First-principles data

With r2SCAN+rVV10, we obtain for CmPS3 in P212121 a density of 5.99 g/cm³, an energy above competing phases of 125 meV/atom and a cohesive energy of 4.57 eV/atom.
With r2SCAN, we obtain for Au1 Ge1 Nb1 O5 in Pbca, No. 61 a density of 8.02 g/cm³, an energy above competing phases of 87 meV/atom and a cohesive energy of 5.37 eV/atom.